Computed values

With GGA-PBEsol, we obtain for Ba2CuWO6 (I4/m, no. 87) a DOS near EF (about ±0.2 eV) of 0.133 states/eV per atom, a spin polarization ratio near the Fermi energy of -19.36 % and a highest spin magnetic moment among all atomic sites of 0.545 μB. With MACE-MPA-0+D3(BJ) (machine-learned potential), we obtain for Hf2ZrSSe5 (P3m1, no. 156) (ε_biax = -0.8% in the (0001) plane) (remark: without LO-TO splitting) a highest Γ-point phonon frequency of 309 cm-1. Calculations on CoFe (Cmmm, no. 65) (+1% strain applied along the [001] axis) with GGA-PBEsol yield a cell length a of 2.758 angstrom, a b-axis length of 3.979 angstrom, a unit-cell parameter c of 3.978 angstrom, a mass density of 8.731 g cm⁻³, an average nearest-neighbor distance of 2.420 angstrom and a minimum first-shell distance around Fe of 2.420 angstrom. In experiments on unstrained CoFe (phase not stated), the density is 8031 kg/m³, or 8.031 g/cm³. With r²SCAN, we obtain for W2Ta3 (Fmmm, no. 69) (-2% strain applied along the [100] axis) a cell volume per atom of 17.0 A^3/atom.